Calculated properties

crystal; space group; functional; result; experimental value
Hf7TiO16; F-43m; DFT (PBEsol); "density 9.99 g/cm³; energy above competing phases 49 meV/atom"; -
CuAu2Zn3; No. 123; r2SCAN meta-GGA; "density 12.40 g/cm³; energy above competing phases 12 meV/atom; cohesive energy 2.69 eV/atom; states at Fermi level 0.23 per eV per atom"; -
LuSe2; No. 129; vdW-DF-cx; "density 8.60 g/cm³; energy above competing phases 17 meV/atom; states at Fermi level 0.14 per eV per atom"; -
TaVRe; No. 74; r2SCAN meta-GGA; "density 14.86 g/cm³; energy above competing phases 88 meV/atom; cohesive energy 7.05 eV/atom; states at Fermi level 0.76 per eV per atom"; -
ReTe2 (rhenium ditelluride); No. 2; vdW-DF-cx; density 9.68 g/cm³; ReTe2 (orthorhombic, Pbca): density 9.712 g/cm³ (calculated from lattice constants)
ZrN (zirconium nitride); No. 194; r2SCAN meta-GGA; "density 7.23 g/cm³; cohesive energy 7.19 eV/atom; states at Fermi level 0.10 per eV per atom"; "ZrN (B1, Fm-3m): density 7.3 g/cm³ (X-ray); ZrN (NaCl type, Fm-3m): cohesive energy 7.48 eV per atom"
Be3SiS5; No. 20; r²SCAN+rVV10; "density 2.45 g/cm³; energy above competing phases 30 meV/atom; cohesive energy 4.59 eV/atom"; -
Fe2B5C7; No. 38; DFT (PBEsol); "density 3.77 g/cm³; energy above competing phases 235 meV/atom; states at Fermi level 0.25 per eV per atom"; -
Sc4TiN4; No. 87; r2SCAN meta-GGA; "density 4.26 g/cm³; energy above competing phases 69 meV/atom; cohesive energy 6.32 eV/atom; states at Fermi level 0.34 per eV per atom"; -
PrW2Si2C; P4/mmm; r2SCAN meta-GGA; "density 9.88 g/cm³; energy above competing phases 24 meV/atom; states at Fermi level 0.36 per eV per atom"; -
AlGeSe; No. 166; r²SCAN+D4; "density 4.07 g/cm³; energy above competing phases 12 meV/atom"; -
Na6CaPdSc2O8; No. 2; r²SCAN+rVV10; "density 3.57 g/cm³; energy above competing phases 37 meV/atom; cohesive energy 4.80 eV/atom"; -